Computed values

TlSbSi₂Se₆ in C2/c, No. 15 by r²SCAN+rVV10 => density ρ 4.60 g/cc, energy relative to competing phases 69 meV/atom, crystal binding energy relative to isolated atoms 3.49 eV/atom
Cs₃Rb₂AgP₂ in P6₃/mmc, No. 194 by r2SCAN => density ρ 3.87 g/cc, energy relative to competing phases 13 meV/atom, crystal binding energy relative to isolated atoms 2.00 eV/atom
CsIr2As2 in I4/mmm by r2SCAN => density ρ 9.19 g/cc, energy relative to competing phases -115 meV/atom, crystal binding energy relative to isolated atoms 4.70 eV/atom, DOS at the Fermi level 0.25 per eV per atom
Cr2Ge3O12 in P21/c by r²SCAN+rVV10 => density ρ 5.16 g/cc, energy relative to competing phases 88 meV/atom, crystal binding energy relative to isolated atoms 4.89 eV/atom
ThSi2-type BaGe₂ by r2SCAN => density ρ 5.55 g/cc, energy relative to competing phases 49 meV/atom, crystal binding energy relative to isolated atoms 3.85 eV/atom, DOS at the Fermi level 0.37 per eV per atom; vs experiment: density = 5.6 g/cm³ (alpha-ThSi2 type, high-pressure phase, measured density)
Ti₂Ru₄SnSi in P4/mmm, No. 123 by r2SCAN => density ρ 9.41 g/cc, energy relative to competing phases 29 meV/atom, crystal binding energy relative to isolated atoms 6.09 eV/atom
Y8Bi7Te9 in P-4m2 by r2SCAN => density ρ 7.69 g/cc, energy relative to competing phases 45 meV/atom, crystal binding energy relative to isolated atoms 4.09 eV/atom, DOS at the Fermi level 0.16 per eV per atom
Ag₁₅Hg(AsO₄)(SO₄)₃Te₄ in R3, No. 146 by r2SCAN => density ρ 6.81 g/cc, energy relative to competing phases 25 meV/atom, crystal binding energy relative to isolated atoms 3.46 eV/atom